DFT results

hybrid DFT (HSE06) gives a neutral vacant Ga site (VGa) (next to 3 As and 1 Sb) in InGa2As2Sb in Cm, monoclinic (36 atoms/cell) a theoretical widest gap near the Fermi level of 0.528 eV and a theoretical gap between filled and empty levels of 0.000 eV.
DFT (PBEsol) predicts that Ga at the Si position (GaSi) in gamma-Y2Si2O7 in P21/c, monoclinic (1/8 substitution) has a theoretical widest gap near the Fermi level of 4.833 eV and a theoretical gap between filled and empty levels of 0.000 eV.
hybrid DFT (HSE06) predicts that MgCu2SiSSe3 in Cm, monoclinic has a theoretical widest gap near the Fermi level of 2.243 eV and a theoretical gap between filled and empty levels of 2.243 eV.
DD-PBE0 predicts that a neutral vacant Se site (VSe) (site 2 of 2) in CsRbY2Se4 in P-6m2, hexagonal (32 atoms/cell) has a theoretical widest gap near the Fermi level of 1.992 eV, a theoretical gap between filled and empty levels of 0.935 eV, a net spin moment of the cell of 0.000 μB and a largest spin moment on one atom of 0.000 μB.